According to DFT-HSE06, Fe substituting for Mn in Ta2MnSe4 in P-1 (1 in 4) has a total spin magnetic moment of the cell of 1.01 Bohr magnetons and a maximum site-projected spin moment of 4.353 Bohr magnetons.